Crystal  Symmetry  Case  Theory  Remark  Result
H-decorated O_C near the interface of SiO2 on 4H-SiC(11-20)  -  2.5 Å on the 4H-SiC side of interface 1  HSE06  one site in one model; this method missed its lab check  isotropic HFCC (29Si) of the atom with the largest spin population, charge state 0 -508.0 MHz
amorphous Ga-Zn-O with Ga:Zn = 2:1  -  O atom (bonded to 3 Ga and 1 Zn at 1.84 to 2.50 Å), non-defective cell, melt-quench realization 5  LAK on r2SCAN geometries  such values missed their lab check; a learned potential made the glass  ¹⁷O quadrupole coupling C_Q (eQV_zz/h) 4.61 MHz
amorphous Ga-Zn-O with Ga:Zn = 1:2  -  metal with the most spin at an O vacancy holding one H (charge 0; with one electron trapped on metals)  LAK on r2SCAN geometries  not checked against measurements; a learned potential made the glass; the isotropic part lacks core polarization; such forms are almost never the stable ones; some sites may ionize in a larger cell; some sites aren't minima in HSE06  A_iso(⁶⁷Zn), averaged over 8 sites where that is Zn 455 MHz; lowest isotropic ⁶⁷Zn hyperfine coupling constant among 8 sites where that is Zn 285 MHz; ⁶⁷Zn isotropic hyperfine interaction, maximum over 8 Zn sites 720 MHz; scatter (1σ) of the isotropic ⁶⁷Zn hyperfine coupling over 8 sites where that is Zn 178 MHz
amorphous In-Ga-Zn oxide (In:Ga:Zn = 1:2:1)  -  O atom (bonded to 2 In and 2 Zn; 2.66 Å from the defect) at an O vacancy with one H 3.9 Å away (charge -1; as H on metal; the missing O was bonded to 1 In and 2 Ga; the metals nearest to the vacant site are In at 1.4 Å, Ga at 1.7 Å, Zn at 2.2 Å, Ga at 2.8 Å and Zn at 3.6 Å)  r2SCAN  not checked against measurements; a learned potential made the glass; metals trap two of the electrons, and in HSE06 such forms are almost never as stable as charge +1; without the cell's charged background, about 0.2 eV higher per unit of positive charge; with the core hole its sign may differ  O 1s binding energy shift in the initial-state approximation, relative to the O mean in the pristine film 0.04 eV; O 1s binding energy shift without final-state effects, relative to the same atom in the absence of the defect 0.14 eV
rutile (TiO2)  -  Ir_Ti, N↑ − N↓ equivalent to 3 μB at q = +2 and 2 μB at q = +1  DD-r2SCAN  depends on the cell's size; such values missed their lab check  lattice relaxation energy in charge state +2, starting from the relaxed structure of charge state +1 0.80 eV; Huang–Rhys factor in charge state +2, starting from the geometry of charge state +1 15; effective phonon energy ħΩ in charge state +2, along the +2/+1 configuration coordinate 44 meV; lattice relaxation energy in charge state +1, starting from the relaxed structure of charge state +2 0.85 eV; Huang–Rhys factor in charge state +1, starting from the geometry of charge state +2 16; effective phonon energy ħΩ in charge state +1, along the +2/+1 configuration coordinate 44 meV
alpha-Al2O3  R-3c  (Ca_Al–Si_Al) defect complex, charge +1, spin 1/2, about C1 symmetry, nucleus: Ca with 6 O at 2.06 to 2.36 Å, part of the defect, 4.07 Å from the atom with the most spin  r2SCAN on HSE06 geometries  the isotropic part lacks core polarization  A_iso(⁴³Ca) -10.2 MHz; anisotropic ⁴³Ca hyperfine constant b (A∥ = a + 2b) -3.73 MHz
CdTe  -  (F_Te–Va_Cd) defect complex, charge +1, Cs symmetry, local vibrational mode: the 2nd highest of 2 found about its light atoms  r2SCAN  the structure may be metastable in r2SCAN  harmonic frequency 211 cm-1; harmonic mode frequency ω (64-site supercell, Brillouin zone sampled at one point) 212 cm-1
gaseous Y(OH)(OiPr)2  -  name: hydroxodiisopropoxoyttrium  ωB97X-D3(BJ)  -  energy of zero-point vibrations 5.670 eV
wurtzite GaN  P63mc  Be on Ga's site next to In on Ga's site, charge 0, spin 1/2, about C1 symmetry, nucleus: Be with 3 N at 1.68 to 1.72 Å, part of the defect, 2.67 Å from the atom with the most spin  HSE06  -  ⁹Be isotropic hyperfine interaction constant a 1.24 MHz; axial component b of the beryllium-9 hyperfine tensor (A∥ = A_iso + 2b) -0.54 MHz; quadrupole interaction constant eQV_zz/h for ⁹Be 2.13 MHz; ηQ 0.01; net spin within the atom's Voronoi cell 0.005 electrons; s-orbital spin population in the atom's PAW sphere -0.001 electrons
the reaction HCHO* → CH2* + O* on Mo(110) precovered with 1.7 C6H6 per nm²  -  1.75 nm² cell  RPBE//rev-vdW-DF2  -  transition-state energy relative to the adsorbed reactant 0.52 eV; transition-state energy relative to the separately adsorbed products 2.06 eV
Si-doped layered hexagonal Al0.75Sc0.25N with charge-compensating cation vacancies (Si on 6.25%, vacancies on 2.08% of cation sites), layers held flat  -  lattice-matched in plane to wurtzite (0001), biaxially strained by -2%, one SQS supercell (Al32Sc12Si3N48)  HSE06 on r2SCAN+rVV10 geometries  not checked against measurements  VBM relative to the wurtzite film's VBM (anion-aligned) 0.42 eV; conduction band minimum relative to that of the wurtzite film, aligned at the anions -0.36 eV
gaseous PtF(acac)⁺  -  cation of: (acetylacetonato)fluoroplatinum  ωB97M-V//ωB97X-D3(BJ)  -  spin multiplicity of the lowest electronic state 2
SiH3Cl adsorbed on Ni-terminated δ-Ni2Si(100) (axes b < a < c) precovered with 22.9 Ni per nm²  -  1.05 nm² surface supercell  r2SCAN+rVV10//rev-vdW-DF2  the same calculation in rev-vdW-DF2 missed its lab check on clean surfaces; may include the slab's own magnetism; an adsorbed state may be short-lived; it may split as it lands  adsorbate binding energy (negative = attractive) -1.92 eV; ΔE_ads relative to the clean surface (positive = weaker adsorption) 0.20 eV
ferroelectric orthorhombic HfO2  -  (Ti_Hf–H_i) defect complex, charge +2, spin 1/2, about C1 symmetry, nucleus: Hf with 7 O at 2.03 to 2.23 Å, 3.17 Å from the atom with the most spin  PBEsol on HSE06 geometries  hardly checked against measurements for such a metal; the electron may be partly the host's own; the isotropic part lacks core polarization  isotropic hyperfine coupling constant of ¹⁷⁷Hf -5.58 MHz; ¹⁷⁷Hf anisotropic hyperfine parameter b (A∥ = a + 2b) -0.14 MHz
interfacial N dangling bond backed by two Al and one Ga, with F added, in SiO2 on the polar faces of Al0.25Ga0.75N  -  at a depth of 1.0 Å in Al0.25Ga0.75N, measured from interface 2 between its N face (000-1) and SiO2  r2SCAN  one site in one model; the site was built around H, so may be tight; a lower structure may be missing; the passivant doesn't stay bonded at the defect; the defect moves or rebonds away from this site; not checked against measurements  ΔEb (positive if bound) with respect to F_i 4.8 Å deep in the Al0.25Ga0.75N, EF at midgap(Al0.25Ga0.75N) 0.83 eV; binding energy of F (positive for bound) referenced to the F interstitial 4.8 Å deep in Al0.25Ga0.75N, EF at the conduction-band minimum of Al0.25Ga0.75N 0.50 eV
amorphous SiO_x (x = 1.75) in a supercell of composition Si40O70  -  one HF molecule, min.-energy site, 1 cell, d(center–nearest atom) = 2.54 Å in pristine glass, min. contact d(H···O) = 1.63 Å  rev-vdW-DF2 on r2SCAN+rVV10 geometries  not checked against measurements; the glass is a bond-switching model  ΔE_sol (free gas → dissolved state, negative if exothermic) -0.42 eV
HfSiO4  I4_1/amd  (Al_Si–Va_O) defect complex, charge 0, spin 1/2, about Cs symmetry, nucleus: Al with 3 O at 1.72 Å, part of the defect and with the most spin  HSE06  the isotropic part lacks core polarization  isotropic ²⁷Al HFCC 320 MHz; ²⁷Al dipolar hyperfine coupling b (A∥ = a_iso + 2b) 26.7 MHz
the third transition state in the aqueous cleavage of the Si-O bond of Si(OSiH3)(OH)2-OSiH3 (a cluster model of SiO2) by acid hydrolysis with H3O⁺  -  6 further explicit waters, etchant at 1 mol/L, associative path; at this point: Si-O breaks and H transfer  ωB97M-V/SMD//B3LYP-D4  -  WBI of the Si–O bond to the leaving group 0.34; IAO partial charge of the central Si 1.88 e; leaving O atom charge (IAO) -0.84 e
Ge dangling bond with three O back-bonds plus an added F atom near the interface between GeO2 and Ge(111)  -  5.9 Å into the a-GeO2 from interface 2  HSE06  one site in one model; its depth differs with its charge; the site was built around H, so may be tight; a lower structure may be missing; not checked against measurements  energy gained on binding a free fluorine atom when the Fermi level lies at the valence band maximum of germanium 4.78 eV; F detachment energy to a free atom (electron chemical potential at Ge midgap, positive if bound) 5.11 eV
As on Ga's site with added H near the interface of Al2O3 on cation-terminated In0.5Ga0.5As(001)  -  3.1 Å into the In0.5Ga0.5As from interface 1, the upper cation-terminated (001) face of In0.5Ga0.5As against Al2O3  HSE06  one site in one model; its depth differs with its charge  total spin magnetisation in charge state 0 1 Bohr magnetons; Hirshfeld spin on the main spin-bearing atom, As, q = 0 0.19 Bohr magnetons
cubic CaF2  -  (F_i–F_i) defect complex, lowest formation energy configuration for each q  r2SCAN  the spin is unsure; the supercell may bias an open shell's anisotropy; not checked against measurements  algebraically smallest eigenvalue of Pij, the elastic dipole tensor, in the +1 charge state with EF at the valence-band edge (positive if the crystal expands) 8.4 eV; middle eigenvalue of the elastic dipole tensor, charge state +1, EF at the valence band maximum (positive for lattice expansion) 10.7 eV; maximum eigenvalue of the elastic dipole tensor Pij for q = +1 and EF = E_VBM (positive = expansive) 11.1 eV
cluster of 5 Sb atoms on adsorbate-free Si(100) in the p(2×2) buckled-dimer reconstruction  -  putative global minimum, unreacted with the surface  rev-vdW-DF2  the same calculation in r2SCAN+rVV10 missed its lab check  binding energy per atom relative to free atoms (positive = bound) 3.42 eV; energy cost of dividing into two surface-bound clusters with 3 and 2 atoms -0.40 eV
AlN  -  Pd_Al, N↑ − N↓ equivalent to 2 μB at q = -1 and 1 μB at q = -2  r2SCAN  such barriers missed their lab check, and real ones can be far lower  ΔEb for e⁻ capture (Marcus), initial charge state -1 0.57 eV; Marcus barrier for hole capture in charge state -2 2.35 eV
C on O's site in a stack of monoclinic HfO2(010) between TiN(001) electrodes with 7.5 more O per nm²  -  in the m-HfO2 dielectric, 9.9 Å from the terminating plane of the electrode at interface 1, first shell of 3 Hf, density per area 9.4×10¹³ cm⁻²  HSE06  one site in one model; far spins add noise; not checked against measurements  E^f(EF = EF,electrode) with atomic chemical potentials μ from graphite and molecular O2 9.12 eV
a Ge dangling bond (backed by two Si and one Ge) with added OH near the interface of SiO2 on relaxed Si0.75Ge0.25(001)  -  0.9 Å into the Si0.75Ge0.25 from interface 1  HISS  one site in one model; the site was built around H, so may be tight; a lower structure may be missing; the passivant also bonds to other atoms; its rebonding leaves an atom further out short of a bond; not checked against measurements  BE relative to a free OH radical (positive = bound), charge state +1 initial and final 3.86 eV
heterobilayer of ZrSSe over HfSe2, stacked AbC CaB, with atomic planes S, Zr, Se from the bottom up in the upper layer  -  stacking listed bottom to top, anions in uppercase, layers strained to a common in-plane lattice constant  HSE06-D3(BJ) on r2SCAN+rVV10 geometries  not checked against measurements  electrostatic potential difference (vacuum above minus vacuum below) -78.9 mV
MgZn3Se4  P-43m  Au_i, atomically ordered alloy  DD-RSH-CAM  a lower state may be missing; spin-orbit coupling matters here, and is left out; less sure for a partly filled d or f shell; a charge may not be stable; this method missed its lab check  E(+1/0) - E_VBM 2.90 eV; E_CBM - E(+1/0) 0.47 eV; E(0/−1) - E_VBM 2.96 eV; E_CBM - E(0/−1) 0.41 eV
gaseous hydrazine (N2H4)  -  N atom (bonded to 2 H and N; one of 2 alike), isolated molecular species  CCSD(T) with a fixed core hole on r2SCAN+rVV10 geometries  -  N 1s XPS peak shift in binding energy, referenced to N with 3 bonded H neighbours in NH3 vapour 0.45 eV
MgF2(110)  -  ligand transfer F* + SiCl3(CH3) → Cl* + SiFCl2(CH3), which hands Cl to a top Mg atom (originally bonded to 5 F), 1.58 nm² cell  r2SCAN+rVV10  not checked against measurements  adsorption energy of the reactant in the initial state, negative when bound -0.94 eV; final-state energy before desorption, relative to the separated reactants -0.69 eV
a Ga dangling bond (backed by two As and one O) near the interface of Al2O3 on Ga-terminated GaAs(001)  -  0.8 Å into the GaAs from interface 1, the upper cation-terminated (001) face of GaAs against Al2O3, total charge 0, reaction: among the atoms of Ga-H + HF, a step that breaks Ga-H, Al-O, Al-O, O-Al and F-H and forms Ga-O, O-Al, O-Al, Al-F, Al-F, Al-O, Al-O and H-H  HSE06  one path at one site in one model; a more direct path may be much lower; the start was held apart, and is no minimum; a doubtful saddle; no saddle lies above both ends; not checked against measurements  forward reaction barrier 0.00 eV
Y–Si co-doped polar o-phase ZrO2 (Pca2_1) with Y on 12.5% and Si on 6.25% of cation sites, compensated by vacancies on 3.12% of O sites  -  unstressed, disorder represented by a single Zr26Y4Si2O62 quasirandom cell  PBEsol  -  mean static dielectric constant at fixed strain 31.7; κ along the long axis a (static, fixed strain) 23.1; b-axis static k value at fixed strain 28.7; static relative permittivity εr along the polar c-axis at constant strain 43.4
rutile GeO2  P42/mnm  Cu migration by the interstitial mechanism, path: the lowest for long-range travel along one line, charge +1  PBEsol  not checked against measurements  E_mig 0.06 eV